{"formula": "perovskite cell of 8 SrHfO3 units with co-substitution of 1 Hf by Ta and 1 O by N", "case": "space group P1, fully optimized lattice, most stable atomic arrangement found", "xc": "r2SCAN+rVV10", "remark": "not checked against measurements", "CBM O fraction": 0.07, "CBM Sr fraction": 0.06}